Compound  Functional  Remark  Forward barrier E_a,fwd, referenced to the adsorbed reactant [eV]  E_TS − E(gas-phase reactant) [eV]
*SiHCl3 → *SiHCl2 + *Cl over Mo(321)  optB88-vdW//rev-vdW-DF2  the same calculation in rev-vdW-DF2 missed its lab check; it probably has a faster way to split; the saddle is mainly another motion than the bond's breaking; further bonds break past the saddle  0.20  -0.72